compound, symmetry, expt., theory, result
Fe2Si, P-3m1, Fe2Si (phase not stated): density 7 g/cm³, r²SCAN, density 7.30 g/cm³
LiBaN, P42/mmc, -, HSE06, computed band gap 0.30 eV
Gd3ZnAl, "P42nm, #102", -, PBE, energy of formation -0.29 eV per atom
CsCl-type IrGa, "Pm-3m, #221", -, r²SCAN, net moment 0.00 μB per atom